Simulation summary

Within RPBE, intergranular manganese diffusion along the Σ3(112)[1-10] symmetrical tilt boundary in fcc copper (remark: the same calculation in r2SCAN missed its lab check) is found to have an E<sub>m</sub> of the substitutional Mn–Cu vacancy pair along [1-10] of 0.46 eV, an E<sub>m</sub> of the substitutional Mn–Cu vacancy pair along [11-1] of 0.68 eV, an E<sub>m</sub>^[1-10] (Mn interstitial/interstitialcy) of 0.66 eV and an E<sub>m</sub>^[11-1] (Mn interstitial/interstitialcy) of 0.68 eV.